{"compound": "a shorted capacitor of polar (Pca21) HfO2 (111) between Mo-ended MoN(0001) electrodes", "system": "6 cation planes thick, NiAs-type MoN strained to fit the film, abrupt single-domain model, polarization counted from cubic fluorite", "method": "PBEsol with a finer k-mesh on r²SCAN+rVV10 geometries", "remark": "the same calculation in HSE06 missed its lab check; the electrode is strained by up to 5.9%", "electron Schottky barrier height with polarization pointing away from the interface [eV]": 1.46, "electron injection barrier at the electrode to which the polarization points [eV]": 1.36, "p-type SBH (polarization away from the interface) [eV]": 2.90, "hole SBH at the interface on the head side of the polarization vector [eV]": 3.00}
{"compound": "HI(a) → H(a) + I(a) on the (110) face of molybdenum precovered with iodine at 6.2 atoms/nm²", "system": "slab area 1.12 × 10⁻¹⁴ cm² per cell", "method": "RPBE//rev-vdW-DF2", "remark": "not checked against measurements", "ΔE_rxn (species adsorbed separately) [eV]": -2.04}
{"compound": "reactant complex of the gas-phase protolysis CuCl + (CH3)3CNH2 → Cu((CH3)3CNH) + HCl", "system": "spin singlet", "method": "PBE0-D3(BJ)//ωB97X-D3(BJ)", "remark": "not checked against measurements", "298 K enthalpy referenced to the isolated reactants [kJ mol⁻¹]": -183.0}
{"compound": "bcc Mo(110) metal-to-metal contact with an interfacial layer of melt-quenched Mo₂O₅, ca. 7 Å thick", "system": "best of 3 small samples by total energy, bottom/middle/top order, close-packed rows ∥ close-packed rows", "method": "RPBE", "remark": "the same calculation in r2SCAN missed its lab check; a learned potential made the glass; the film has reacted with the leads", "minimum rigid work of separation over all cuts [J m⁻²]": 1.87, "relaxed work of separation at the weakest rigid cut [J m⁻²]": 0.66, "unrelaxed work of separation of the lower Mo/Mo₂O₅ interface [J m⁻²]": 7.51, "unrelaxed work of separation of the Mo₂O₅/upper Mo interface [J m⁻²]": 5.60}
{"compound": "N₂OSi₂", "space_group": "Cmc2₁", "system": "phosphorus–hydrogen complex (P_Si–Hᵢ), charge 0, C1 symmetry, atom: the defect's P, with 1 H, 1 O and 3 N as neighbours", "method": "r2SCAN", "Einstein frequency along the stiffest axis (all other atoms fixed) [cm^-1]": 658, "single-atom vibrational frequency along the axis of intermediate stiffness with all other atoms frozen [cm^-1]": 600, "lowest vibrational wavenumber from the single-atom partial Hessian (all other atoms frozen) [cm^-1]": 557}
{"compound": "gaseous InCl2(NSi2H6)", "system": "name: dichloro(disilylamido)indium", "method": "r²SCAN-D4//ωB97X-D3(BJ)", "remark": "not checked against measurements", "IE_v [eV]": 9.46, "vertical EA [eV]": 0.98, "adiabatic electron affinity E_ea [eV]": 2.41, "vertical detachment energy of the anion [eV]": 3.45}
{"compound": "gas-phase reaction Hf(NHtBu)(OMe)3 → Hf(NH2)(OMe)3 + Me2C=CH2", "method": "PBE0-D3(BJ)", "remark": "not checked against measurements", "ΔrH(298 K) [kJ mol⁻¹]": 74.7, "ΔS of reaction at T = 298 K and p = 1 bar [J/(mol K)]": 201}
{"compound": "an isolated pair of neutral C and Fe atoms", "system": "lowest electronic state found, spin-unrestricted", "method": "scalar-relativistic PBE0", "remark": "unlike r2SCAN's", "net number of unpaired electrons at 0.2 Å": 0.00, "net number of unpaired electrons at 0.45 Å": 0.00}
{"compound": "cleavage of hydrogen from surface-bound CH₃, with CH₂ and H both staying adsorbed, on CoSi₂(111) terminated by silicon", "method": "harmonic transition-state theory on optB88-vdW//rev-vdW-DF2", "remark": "the same calculation in rev-vdW-DF2 missed its lab check on barriers", "log10 of the forward rate coefficient in s⁻¹ at 200 °C": 4.9, "log10 of the forward rate coefficient in s⁻¹ at 300 °C": 6.2, "log10 of the forward rate coefficient in s⁻¹ at 400 °C": 7.2, "log10 of the reverse reaction rate per site in s⁻¹ at unit coverages and 300 °C": 9.3}
{"compound": "second intermediate in the aqueous cleavage of the Si-Si bond of SiH2-SiH2 in the ring SiH2(SiH2)4 (a cluster model of amorphous silicon) by HF2⁻", "system": "3 further explicit waters, etchant at 1 mol/L, associative path; at this point: with the bond broken and a new group on the center", "method": "B3LYP-D4/C-PCM", "Si-Si bond distance (bond to the leaving group) [Å]": 4.778, "Si-F bond length (entering group) [Å]": 1.669, "bond angle between the newly attached and departing groups [°]": 100}
{"compound": "3C-SiC", "space_group": "F-43m", "system": "Ti on C's site", "method": "DD-RSH-CAM", "remark": "a lower state may be missing; this method missed its lab check on levels", "emission linewidth at room temperature for hole capture by the +1 charge state [eV]": 0.32}
{"compound": "reaction Ni(iPr-amd)2* → Ni(CH3CH(CH3)NC(CH2)NCH(CH3)CH3)(iPr-amd)* + H* on Ni/Si-terminated NiSi(111)", "system": "iPr-amd: N,N'-diisopropylacetamidinate", "method": "harmonic transition-state theory on r²SCAN+rVV10//rev-vdW-DF2", "remark": "the same calculation in rev-vdW-DF2 missed its lab check on barriers", "log10 of the forward rate coefficient in s⁻¹ at 200 °C": 0.7, "log10 of the forward rate coefficient in s⁻¹ at 300 °C": 2.7, "log10 of the forward rate coefficient in s⁻¹ at 400 °C": 4.1, "log10 of the reverse reaction rate per site in s⁻¹ at unit coverages and 300 °C": -8.9, "log10 of the reactive uptake coefficient per gas-surface collision at T = 300 °C": 0.0}
{"compound": "the gas-phase dissociative ionization e⁻ + GaH3(thf) → GaH3⁺ (as loosely held pieces) + THF + 2 e⁻", "system": "thf: tetrahydrofuran", "method": "CCSD(T)//ωB97X-D3(BJ)", "remark": "not checked against measurements", "thermochemical onset at 0 K [eV]": 11.06}
{"compound": "the gas-phase reaction SiH2(CH3)2 → SiHCH3 + CH4", "method": "transition-state theory on PBE0-D3(BJ) with Lindemann falloff", "remark": "the same calculation in ωB97M-V missed its lab check on main-group rates", "log10 of the rate constant in s⁻¹ at 300 °C in 100 Pa of N₂": -13.2}
{"compound": "a-InGaZnO₄ (cooling rate 270 K/ps)", "system": "O vacancy (charge +1; the missing O was bonded to 2 In, 1 Ga and 1 Zn; nearest metals In at 1.9 Å, Zn at 2.3 Å, In at 2.8 Å, Ga at 3.3 Å and Ga at 3.4 Å)", "method": "LAK on r²SCAN geometries", "remark": "not checked against measurements; a learned potential made the glass; it may ionize in a larger cell; this form is never the stable one in HSE06", "In, Ga and H hyperfine-induced ESR width (SD of the full spectrum about its centre) [mT]": 475.5, "residual In, Ga and H hyperfine-induced ESR width without the dominant nucleus (SD of the full spectrum about its centre) [mT]": 21.4, "spin-density participation ratio normalised to a cell of about 170 atoms": 0.036}
{"compound": "aqueous conversion of [In(C7H6N2)(OH)(H2O)4]²⁺ (octahedral, singlet, ligand bound by 1 ring N, protonated at ring N) to [In(C7H6N2)(OH)(H2O)5]²⁺ (pentagonal bipyramidal, singlet, ligand bound by 1 ring N, protonated at ring N)", "system": "balanced by liquid water; ligand, in any protonation state: benzimidazole", "method": "PBE0-D3(BJ)/SMD//B3LYP-D4 with no outer waters", "remark": "not checked against measurements", "standard Gibbs energy change (ΔG°, 25 °C) [kJ mol⁻¹]": 21.9}
{"compound": "gas-phase dissociative electron attachment e⁻ + PMe2(NHMe) → PMe2 + NHMe⁻", "method": "ωB97M-V//ωB97X-D3(BJ)", "remark": "not checked against measurements", "thermochemical onset at 0 K [eV]": 2.86}
{"compound": "monoclinic O₂Zr", "system": "interstitial carbon atom, charge +1, spin 1/2, about C1 symmetry, nucleus: Zr with 7 O at 2.08 to 2.24 Å and 1 C at 2.39 Å, 2.39 Å from the atom with the most spin", "method": "DD-PBE0 on HSE06 geometries", "remark": "this charge is never the stable one; the isotropic part lacks core polarization", "⁹¹Zr anisotropic hyperfine coupling constant b (A∥ = a + 2b) [MHz]": -5.74}
{"compound": "bare amorphous Al2O3", "system": "reaction Al(Me2amd)* + H(Me2amd)(g) → Al(Me2amd)2* + H* (on O) (Me2amd = N,N'-dimethylacetamidinate) at a top Al atom (originally bonded to 3 O), 1.11 nm² cell", "method": "HSE06-D3(BJ)//r²SCAN+rVV10", "remark": "not checked against measurements; a state may be metastable; crowded by its periodic images; one patch of a glass that a learned potential made", "ligand uptake energy (negative = exothermic) [eV]": -1.42}
{"compound": "clean Ru(0001) surface", "system": "reaction Ru(tmm)(CO)3 → C7H5O3Ru* + H* (by C-H scission; Ru(tmm)(CO)3 = tricarbonyl(trimethylenemethane)ruthenium) at a full inhibitor layer of ethanol (bound by EtOH → C2H5O* + ½ H2; 5.7 per nm²), lateral cell area 1.57 nm², under 10 Pa of gas", "method": "transition-state theory on r²SCAN+rVV10", "remark": "not checked against measurements; an unconfirmed saddle; assumes that the H is carried off; the inhibitors move aside, over an unknown barrier; with estimated vibrations", "log10 of the net rate per site in s⁻¹ at 150 °C, for this reaction in the absence of competing ones": -8.9, "log10 of the net rate per site in s⁻¹ at 250 °C, for this reaction in the absence of competing ones": -7.5, "log10 of the net rate per site in s⁻¹ at 350 °C, for this reaction in the absence of competing ones": -6.4}
{"compound": "TiCl2", "space_group": "R3m", "method": "RPBE//rev-vdW-DF2", "remark": "not checked against measurements", "formation energy [eV atom⁻¹]": -1.39, "experiment": "TiCl2 (P-3m1): formation enthalpy = -513.8 kJ/mol, or -1.775 eV/atom (298 K)"}
{"compound": "gaseous MoBr(CO)4", "system": "name: bromotetracarbonylmolybdenum", "method": "ωB97M-V//ωB97X-D3(BJ)", "Mo(4d) character of the attached electron's orbital at the anion's equilibrium geometry [%]": 54, "O(2p) character of the attached electron's orbital at the anion's equilibrium geometry [%]": 20, "C(2p) character of the attached electron's orbital at the anion's equilibrium geometry [%]": 14, "Br(4p) character of the attached electron's orbital at the anion's equilibrium geometry [%]": 7, "√⟨r²⟩ of the excess-electron orbital at the anion's equilibrium structure [Å]": 1.9}
{"compound": "clean Cu(111) surface", "system": "Cl atom (in Cl2HSi; bonded to Si; one of 2 alike) of reacted SiHCl3 (split into Cl2HSi (on Cu) and Cl (on Cu)), areal coverage of 1.14 per square nanometer", "method": "RPBE ΔSCF on r²SCAN+rVV10 geometries", "remark": "not checked against measurements; other products may be lower", "ΔE_B(Cl 2p3/2) relative to Si-bonded Cl in SiHCl₃ gas with the surface's pre-adsorption work function added [eV]": -2.92}
{"compound": "zinc-blende InP", "system": "aluminum incorporated on the indium sublattice, electrically neutral", "method": "HSE06 (partly with r²SCAN force constants) + T-matrix and Boltzmann transport", "remark": "the same calculation in r2SCAN missed its lab check", "critical defect density n_c for a 10% loss of lattice thermal conductivity (LTC) at room temperature [per cm³]": 7.6e+18, "critical defect density n_c for a 50% loss of lattice thermal conductivity (LTC) at room temperature [per cm³]": 1.1e+20}